According to r²SCAN, CoV$_2$Hf (Cm, #8) has a formation energy of -0.1 eV per atom.
According to GGA-PBEsol, Ga$_5$CrTi$_2$ (P4/mmm, #123) has a shear modulus of 77 GPa and a Young's modulus of 194 GPa.
According to r²SCAN, Co$_4$Mn$_4$C (I4/mmm, #139) has a shear modulus of 107 GPa and a Young's modulus of 271 GPa.
At the r2SCAN+rVV10 level, In$_4$As$_2$S$_3$ (P1, #1) shows a volume of 27 Å³ per atom.